Calculations on one impact of a neutral 75 eV Ar atom on Si(100)-(2×1), with one Cl on each dimer atom (incident along the normal, aimed at a point 0.1 Å from the middle of the widest gap between the top atoms, on a line that passes 1.90 Å from Si 1.2 Å below the top and 0.15 Å from Si 2.5 Å below the top, slab at 0 K, at the moment of the greatest force on the projectile) with PBEsol on r²SCAN geometries (remark: not checked against measurements; one trajectory, not a mean) yield a relative potential energy (reference: substrate at rest, projectile far from the surface) of 33.65 eV.
With DFT-r2SCAN, we obtain for CdTe (F-43m) with I replacing 3.12% of the Te atoms (4.5×10²⁰ cm⁻³) (periodically arranged neutral dopants, cell fixed to the undoped r2SCAN+rVV10 one) (remark: not checked against measurements) a spin-orbit-induced change in the band-filling energy E<sub>F</sub> − E<sub>c</sub> of the undoped host at equivalent rigid-band electron doping of 0.006 eV.